Relaxed structures from a DFT study of Mg on Al's site at the P core of the 30° Shockley partial in AlP (F-43m)

They can include metastable forms and reference structures, such as a clean host or a free molecule. Learned potentials proposed many of the starting structures, and made any amorphous part.

The defect in the dipole's cell (Al287MgP288, charge -3), relaxed in r2SCAN:
576
Lattice="20.7067 -18.9869 0.9243 19.6401 18.9869 -0.847 0 0 15.4947" pbc="T T T"
P 12.063 9.071 -0.368
Al 27.748 9.882 -0.3
P 16.604 5.92 -0.207
P 23.327 5.917 -0.173
Al 18.842 6.704 -0.172
Al 25.555 6.706 -0.225
P 18.818 9.073 -0.182
P 25.525 9.071 -0.225
Al 14.314 9.856 -0.249
Al 21.057 9.864 -0.174
P 14.341 12.234 -0.223
Al 23.295 13.028 -0.161
Al 23.394 3.549 -0.12
P 21.059 12.23 -0.135
Al 16.591 13.024 -0.146
P 16.646 15.395 -0.056
P 23.315 15.385 -0.081
Al 18.897 16.203 -0.029
Al 12.55 -2.81 0.224
Al 25.945 -2.761 0.212
P 28.294 -6.706 0.367
Al 10.375 -6.098 0.426
P 10.411 -3.792 0.41
P 30.558 -3.473 0.359
Al 30.539 -5.871 0.455
P 8.106 -6.759 0.582
Al 5.901 -2.767 0.697
Al 32.829 -2.724 0.795
P 5.977 -0.445 0.923
P 39.751 -0.409 1.045
Al 3.839 0.385 0.965
Al 37.554 0.396 1.099
P 32.997 -0.367 1.184
P 4.101 2.764 1.192
Al 6.406 3.498 1.308
P 6.422 5.902 1.341
Al 33.311 3.613 1.424
P 9.347 -0.645 1.494
P 33.352 5.974 1.466
Al 8.682 6.668 1.497
Al 10.94 9.892 1.547
P 11.035 2.699 1.606
P 31.082 2.92 1.573
P 13.22 5.914 1.639
Al 28.886 6.761 1.6
P 28.874 9.113 1.617
Al 13.26 3.531 1.706
P 26.675 5.925 1.707
Al 15.462 6.7 1.718
P 15.451 9.076 1.699
Al 24.414 9.873 1.72
P 29 -0.42 1.846
P 17.808 2.763 1.811
P 24.513 2.758 1.824
Al 20.036 3.549 1.827
Al 26.733 3.554 1.759
P 19.973 5.919 1.772
Al 22.206 6.709 1.764
P 22.179 9.076 1.758
Al 17.694 9.863 1.754
P 17.708 12.235 1.792
P 24.413 12.235 1.757
Al 19.951 13.031 1.811
Al 11.405 0.337 1.869
Al 24.648 0.389 1.934
P 19.991 15.4 1.897
Al 22.234 16.212 1.878
P 15.761 -0.401 1.965
P 22.428 -0.405 1.967
Al 17.962 0.395 1.95
P 18.076 -16.214 2.136
Al 20.316 -15.418 2.106
P 20.331 -3.559 2.097
Al 15.858 -2.769 2.1
Al 22.563 -2.773 2.101
P 20.387 -13.041 2.173
Al 22.635 -12.257 2.188
Al 15.939 -12.236 2.229
P 22.654 -9.879 2.204
Al 18.175 -9.084 2.205
P 18.154 -6.715 2.184
P 24.892 -6.723 2.214
Al 13.684 -5.946 2.241
Al 20.386 -5.929 2.167
P 13.655 -3.583 2.175
P 27.093 -3.559 2.187
Al 29.333 -2.734 2.226
Al 31.057 0.645 2.172
P 15.943 -9.869 2.251
Al 24.902 -9.1 2.251
Al 27.137 -5.931 2.281
Al 9.271 -2.892 2.268
P 29.409 -9.916 2.376
Al 11.483 -9.135 2.363
P 11.483 -6.795 2.372
P 31.666 -6.699 2.422
Al 7.002 -5.932 2.535
Al 33.927 -5.94 2.629
P 7.013 -3.578 2.604
P 33.977 -3.566 2.717
Al 36.248 -2.784 2.815
P 2.685 -0.402 2.877
Al 0.502 0.402 2.927
P 36.448 -0.416 3.021
Mg 7.444 0.247 2.979
Al 34.234 0.36 3.114
P 7.579 2.773 3.237
P 34.384 2.752 3.325
Al 32.239 6.759 3.421
Al 9.823 3.48 3.486
Al 30.031 3.685 3.545
P 9.841 5.886 3.456
P 29.994 6.034 3.534
P 12.075 9.094 3.506
Al 12.072 6.703 3.555
Al 25.557 6.719 3.647
P 25.53 9.083 3.647
Al 14.322 9.873 3.625
Al 27.755 9.895 3.566
P 14.425 2.76 3.679
P 27.854 2.761 3.687
Al 16.658 3.546 3.731
P 16.603 5.92 3.669
P 23.328 5.92 3.7
Al 18.841 6.703 3.703
P 18.821 9.074 3.692
Al 21.06 9.866 3.699
P 21.065 12.233 3.736
P 14.342 12.251 3.654
Al 16.593 13.033 3.732
Al 23.302 13.035 3.706
Al 27.965 0.374 3.818
P 21.164 2.758 3.775
Al 23.388 3.551 3.752
P 16.643 15.404 3.828
P 23.331 15.394 3.783
P 12.405 -0.417 3.905
P 19.075 -0.4 3.906
P 25.744 -0.406 3.898
Al 14.598 0.391 3.87
Al 21.292 0.389 3.888
Al 18.897 16.208 3.851
P 21.42 -16.209 4.033
Al 23.687 -15.427 4.048
Al 19.194 -2.768 4.022
Al 16.967 -15.425 4.087
P 23.752 -13.044 4.122
Al 19.275 -12.254 4.118
P 19.292 -9.879 4.138
Al 21.531 -9.093 4.138
P 21.516 -6.72 4.112
Al 17.026 -5.924 4.119
Al 23.756 -5.935 4.137
P 16.972 -3.556 4.052
P 23.702 -3.564 4.059
Al 12.51 -2.781 4.092
Al 25.94 -2.767 4.093
P 17.039 -13.047 4.151
Al 26.015 -12.277 4.192
P 26.036 -9.887 4.198
Al 14.823 -9.079 4.196
P 14.801 -6.715 4.182
P 28.298 -6.703 4.24
P 30.569 -3.463 4.229
P 12.598 -9.872 4.299
Al 28.288 -9.098 4.292
Al 10.346 -5.966 4.291
Al 30.543 -5.866 4.327
P 10.326 -3.623 4.252
P 8.111 -6.74 4.445
Al 5.917 -2.739 4.596
Al 32.862 -2.754 4.659
P 5.906 -0.418 4.843
Al 3.788 0.406 4.839
Al 31.12 0.646 4.764
P 39.738 -0.402 4.94
Al 37.528 0.393 4.994
P 33.18 -0.432 5.08
P 4.098 2.78 5.054
Al 6.408 3.526 5.122
P 6.422 5.921 5.221
Al 33.334 3.62 5.285
P 33.362 5.98 5.334
Al 8.687 6.675 5.363
Al 10.941 9.895 5.422
P 11.022 2.721 5.478
P 31.125 2.902 5.458
P 13.218 5.917 5.515
Al 28.883 6.784 5.484
P 28.87 9.137 5.496
P 9.081 -0.521 5.563
Al 13.249 3.533 5.588
Al 26.725 3.564 5.61
P 19.972 5.917 5.647
P 26.674 5.936 5.577
Al 15.46 6.701 5.593
Al 22.205 6.707 5.638
P 15.453 9.078 5.571
P 22.178 9.075 5.632
Al 17.697 9.865 5.627
Al 24.412 9.871 5.595
P 24.407 12.232 5.629
P 17.8 2.762 5.688
P 24.506 2.761 5.692
Al 20.032 3.546 5.703
P 17.716 12.237 5.663
Al 19.959 13.034 5.683
Al 22.255 16.22 5.744
P 15.706 -0.394 5.843
P 22.407 -0.408 5.839
P 29.179 -0.357 5.752
Al 11.191 0.35 5.802
Al 17.925 0.392 5.823
Al 24.619 0.391 5.812
P 20.009 15.404 5.768
P 18.069 -16.217 6.01
Al 20.312 -15.419 5.977
P 20.388 -13.042 6.047
Al 20.385 -5.93 6.04
P 20.327 -3.561 5.97
Al 15.828 -2.761 5.975
Al 22.557 -2.774 5.975
Al 22.636 -12.257 6.059
Al 15.946 -12.231 6.1
P 15.947 -9.866 6.122
P 22.659 -9.878 6.077
Al 18.177 -9.082 6.078
Al 24.907 -9.094 6.121
P 18.154 -6.714 6.055
P 24.902 -6.714 6.087
Al 13.665 -5.918 6.117
P 13.614 -3.554 6.053
P 27.12 -3.539 6.058
Al 29.364 -2.699 6.1
Al 11.464 -9.07 6.237
P 11.442 -6.709 6.246
Al 27.149 -5.918 6.153
Al 9.193 -2.75 6.178
P 29.411 -9.911 6.252
P 31.666 -6.696 6.297
Al 6.998 -5.953 6.403
Al 33.925 -5.938 6.513
P 7.004 -3.614 6.473
P 33.968 -3.564 6.614
Al 36.237 -2.776 6.699
Al 7.219 0.35 6.662
P 2.7 -0.395 6.777
Al 0.514 0.406 6.817
P 36.412 -0.406 6.929
Al 34.198 0.412 7.044
P 7.521 2.719 7.083
P 34.39 2.783 7.207
P 9.815 5.859 7.332
Al 32.236 6.758 7.282
Al 9.807 3.448 7.353
Al 30.007 3.64 7.393
P 30 6 7.394
Al 12.057 6.683 7.43
P 12.067 9.079 7.381
Al 27.754 9.908 7.446
P 27.823 2.783 7.55
P 16.6 5.918 7.544
Al 25.557 6.718 7.523
P 25.531 9.085 7.523
Al 14.318 9.861 7.499
P 14.345 12.239 7.526
Al 27.983 0.418 7.634
P 14.415 2.758 7.556
Al 16.65 3.543 7.608
Al 23.392 3.552 7.628
P 23.328 5.921 7.575
Al 18.839 6.704 7.577
P 18.823 9.077 7.567
Al 21.062 9.872 7.573
P 21.073 12.242 7.611
Al 16.596 13.027 7.602
Al 23.313 13.045 7.582
P 25.767 -0.398 7.742
P 21.166 2.758 7.65
P 16.654 15.398 7.694
P 23.353 15.413 7.661
Al 18.908 16.204 7.72
P 12.319 -0.398 7.807
P 19.066 -0.401 7.767
Al 14.537 0.388 7.759
Al 21.284 0.388 7.761
P 21.423 -16.205 7.904
Al 23.688 -15.421 7.91
P 16.963 -3.557 7.915
P 23.709 -3.561 7.927
Al 19.186 -2.769 7.891
Al 16.977 -15.418 7.965
P 17.044 -13.042 8.024
P 23.751 -13.04 7.998
Al 19.279 -12.253 7.991
P 19.296 -9.878 8.01
Al 21.535 -9.092 8.01
P 14.795 -6.715 8.044
P 21.52 -6.719 7.982
Al 17.021 -5.925 7.987
Al 23.76 -5.933 8.008
Al 12.468 -2.757 7.984
Al 25.948 -2.76 7.958
Al 26.009 -12.262 8.062
P 12.59 -9.866 8.15
P 26.033 -9.877 8.073
Al 14.82 -9.079 8.063
P 28.296 -6.704 8.115
P 30.559 -3.473 8.107
Al 28.287 -9.097 8.166
Al 10.313 -5.885 8.188
Al 30.541 -5.87 8.204
P 10.253 -3.518 8.179
P 8.104 -6.728 8.328
Al 5.959 -2.764 8.446
Al 32.829 -2.724 8.544
P 6.119 -0.399 8.635
Al 3.908 0.396 8.687
P 39.758 -0.408 8.816
P 32.993 -0.368 8.932
Al 37.558 0.396 8.859
P 4.096 2.775 8.923
Al 6.377 3.536 8.994
P 6.42 5.924 9.082
Al 33.311 3.613 9.166
P 33.354 5.973 9.199
Al 8.684 6.672 9.242
P 31.083 2.921 9.318
Al 28.888 6.771 9.344
Al 10.94 9.891 9.297
P 10.997 2.7 9.355
P 13.208 5.903 9.392
P 15.449 9.072 9.447
P 28.874 9.125 9.361
Al 13.236 3.516 9.464
Al 26.734 3.559 9.504
P 19.971 5.917 9.52
P 26.677 5.931 9.452
Al 15.452 6.694 9.468
Al 22.204 6.709 9.511
P 22.178 9.077 9.506
Al 17.694 9.863 9.501
Al 24.412 9.874 9.468
P 17.714 12.237 9.539
P 24.409 12.238 9.508
P 28.999 -0.421 9.592
P 17.8 2.76 9.56
P 24.514 2.76 9.568
Al 20.03 3.546 9.575
Al 19.959 13.035 9.557
P 20.012 15.406 9.644
Al 22.262 16.217 9.622
P 15.713 -0.401 9.697
P 22.429 -0.406 9.7
Al 17.928 0.39 9.684
Al 24.649 0.39 9.675
P 20.331 -3.561 9.834
Al 15.826 -2.767 9.842
Al 22.562 -2.774 9.844
Al 11.19 0.343 9.779
P 18.08 -16.214 9.885
Al 20.32 -15.418 9.853
P 20.389 -13.042 9.923
Al 22.635 -12.257 9.935
Al 18.176 -9.085 9.947
P 18.155 -6.716 9.921
Al 20.387 -5.93 9.91
P 13.614 -3.566 9.911
P 27.094 -3.559 9.934
Al 31.055 0.646 9.918
Al 15.941 -12.237 9.971
P 15.946 -9.87 9.987
P 22.656 -9.88 9.953
Al 24.902 -9.097 9.999
P 24.892 -6.721 9.963
Al 13.667 -5.927 9.983
Al 27.138 -5.931 10.029
Al 29.334 -2.734 9.973
P 29.409 -9.914 10.126
Al 11.466 -9.079 10.093
P 11.444 -6.719 10.095
P 31.667 -6.7 10.171
Al 9.222 -2.75 10.229
Al 7 -5.944 10.287
Al 33.927 -5.941 10.377
P 7.011 -3.595 10.366
P 33.977 -3.567 10.465
Al 36.249 -2.785 10.561
P 2.767 -0.395 10.62
Al 7.222 0.385 10.608
Al 0.552 0.398 10.676
P 9.309 -0.51 10.802
P 36.441 -0.417 10.77
Al 34.229 0.361 10.861
P 7.491 2.754 10.949
P 34.385 2.753 11.069
Al 32.239 6.753 11.148
Al 9.79 3.435 11.232
P 9.81 5.849 11.21
Al 30.031 3.684 11.289
P 29.993 6.032 11.276
Al 12.051 6.675 11.306
P 12.064 9.072 11.256
Al 27.756 9.885 11.316
P 14.419 2.743 11.429
P 27.854 2.76 11.432
P 16.598 5.914 11.417
P 23.328 5.919 11.446
Al 25.556 6.716 11.393
P 18.82 9.074 11.439
P 25.528 9.08 11.394
Al 14.313 9.861 11.373
Al 21.059 9.868 11.447
P 14.338 12.242 11.4
P 21.167 2.757 11.519
Al 16.651 3.541 11.481
Al 23.389 3.55 11.497
Al 18.838 6.702 11.451
P 21.068 12.237 11.486
Al 16.59 13.028 11.477
Al 23.307 13.038 11.46
P 23.342 15.405 11.544
P 19.088 -0.403 11.622
P 25.741 -0.406 11.642
Al 21.301 0.388 11.62
Al 27.962 0.373 11.562
P 16.645 15.401 11.572
Al 18.899 16.207 11.592
P 12.439 -0.431 11.71
Al 14.624 0.373 11.652
P 21.43 -16.211 11.78
Al 16.969 -15.425 11.834
Al 23.69 -15.428 11.794
P 16.976 -3.563 11.776
P 23.701 -3.564 11.803
Al 19.196 -2.77 11.757
Al 25.939 -2.767 11.839
P 17.038 -13.047 11.896
P 23.753 -13.047 11.871
Al 19.274 -12.254 11.865
Al 26.011 -12.272 11.94
P 19.291 -9.879 11.883
P 26.034 -9.885 11.947
Al 14.825 -9.087 11.931
Al 21.53 -9.093 11.885
P 14.805 -6.725 11.906
P 21.514 -6.72 11.857
Al 17.028 -5.929 11.854
Al 23.755 -5.935 11.884
Al 12.516 -2.789 11.872
P 12.6 -9.88 12.003
Al 28.287 -9.099 12.042
P 28.297 -6.704 11.989
P 30.568 -3.464 11.976
Al 10.351 -5.989 12.082
Al 30.543 -5.867 12.076
P 10.333 -3.651 12.104
P 8.111 -6.752 12.199
Al 5.943 -2.769 12.332
Al 32.86 -2.754 12.406
P 6.066 -0.4 12.521
Al 31.115 0.646 12.51
Al 3.872 0.395 12.595
P 39.747 -0.403 12.668
Al 37.534 0.394 12.733
P 33.174 -0.431 12.827
P 4.091 2.772 12.81
Al 6.374 3.529 12.893
Al 33.332 3.62 13.028
P 6.419 5.917 12.965
P 33.359 5.979 13.07
Al 8.683 6.667 13.119
P 10.979 2.653 13.225
P 31.123 2.901 13.204
Al 28.881 6.768 13.23
P 28.871 9.117 13.242
Al 10.938 9.889 13.169
Al 13.229 3.488 13.333
P 13.2 5.881 13.264
P 26.671 5.927 13.323
Al 15.445 6.684 13.339
P 15.443 9.064 13.318
Al 24.408 9.861 13.342
P 17.814 2.762 13.43
P 24.505 2.758 13.438
Al 20.04 3.549 13.447
Al 26.724 3.557 13.356
P 19.974 5.918 13.392
Al 22.206 6.705 13.384
P 22.175 9.071 13.379
Al 17.689 9.856 13.374
P 17.709 12.229 13.41
P 24.399 12.22 13.382
Al 19.952 13.029 13.43
P 29.175 -0.357 13.498
P 19.997 15.399 13.514
Al 22.241 16.213 13.499
P 15.81 -0.412 13.566
P 22.407 -0.408 13.581
Al 11.186 0.285 13.609
Al 17.995 0.395 13.557
Al 24.619 0.389 13.558
Al 20.317 -15.421 13.727
P 20.327 -3.561 13.71
Al 15.867 -2.778 13.716
Al 22.557 -2.774 13.72
P 18.073 -16.216 13.757
P 20.387 -13.043 13.795
Al 22.635 -12.259 13.809
Al 15.944 -12.234 13.844
P 22.656 -9.88 13.826
Al 18.175 -9.083 13.822
P 18.153 -6.715 13.797
P 24.899 -6.716 13.835
Al 20.384 -5.93 13.785
P 13.666 -3.599 13.785
P 27.117 -3.539 13.805
Al 29.362 -2.699 13.846
P 15.945 -9.868 13.863
Al 24.905 -9.096 13.873
Al 13.692 -5.958 13.857
Al 27.146 -5.918 13.901
P 29.407 -9.919 14.001
Al 11.485 -9.149 13.966
P 11.493 -6.814 13.964
P 31.664 -6.701 14.044
Al 9.228 -2.932 14.092
Al 6.993 -5.982 14.155
P 6.987 -3.639 14.237
Al 33.923 -5.941 14.258
P 33.966 -3.566 14.359
Al 36.235 -2.777 14.442
P 2.711 -0.4 14.494
Al 7.098 0.348 14.548
Al 0.521 0.403 14.539
P 9.234 -0.635 14.736
P 36.41 -0.406 14.665
Al 34.196 0.415 14.787
P 7.501 2.713 14.835
P 34.387 2.788 14.954
Al 32.241 6.734 15.032
Al 9.804 3.424 15.113
Al 30.005 3.633 15.141
P 9.81 5.84 15.082
P 29.999 5.991 15.143
Al 12.052 6.674 15.177
P 14.436 2.752 15.296
P 27.821 2.779 15.298
Al 16.664 3.548 15.348
Al 27.98 0.415 15.383
P 21.17 2.758 15.397
P 12.545 -0.445 15.473
P 19.092 -0.401 15.523
P 25.762 -0.399 15.492
Al 14.695 0.388 15.474
Al 21.302 0.389 15.513
Al 19.203 -2.77 15.64
P 21.425 -16.208 15.655
Al 16.976 -15.416 15.712
Al 23.691 -15.428 15.683
P 23.751 -13.046 15.746
Al 19.275 -12.251 15.739
P 21.515 -6.717 15.73
Al 17.032 -5.931 15.737
P 16.985 -3.565 15.666
P 23.704 -3.56 15.676
P 17.039 -13.04 15.772
Al 26.01 -12.274 15.822
P 19.291 -9.876 15.758
P 26.033 -9.886 15.821
Al 14.824 -9.095 15.813
Al 21.531 -9.091 15.758
P 14.81 -6.732 15.796
Al 23.756 -5.933 15.757
P 12.601 -9.899 15.901
Al 28.285 -9.099 15.915
